DFT results

- α-Ga2O3 (space group R-3c, No. 167), sulfur atom occupying an oxygen lattice site (S_{O}), neutral defects, 1 × 10²⁰ cm⁻³, directionally averaged: PBEsol (partly with r2SCAN force constants) + T-matrix and Boltzmann transport (remark: the same calculation in r2SCAN missed its lab check) lattice thermal conductivity at 300 K (free paths limited by boundaries to 20 nm) 5.24 W/(m K), lattice thermal conductivity at 300 K (free paths limited by boundaries to 100 nm) 7.89 W/(m K), lattice thermal conductivity at 300 K (free paths limited by boundaries to 1000 nm) 11.5 W/(m K)
- 4H-CSi, lanthanum atom occupying a carbon lattice site (La_{C}), 4H, La substituting for C(h) in an off-center geometry, charge +2, 1 unpaired electron, [La_C] = 1e20 cm⁻³, free-carrier scattering not included: r2SCAN + T-matrix and Boltzmann transport (remark: this method missed its lab check on dopants that give free carriers; the defect's scattering is probably a little low; leaves out scattering by the defect's spin or reorientation) lattice thermal conductivity at 300 K (perpendicular to c) 119 W/(m K), lattice thermal conductivity at 300 K (along c) 107 W/(m K)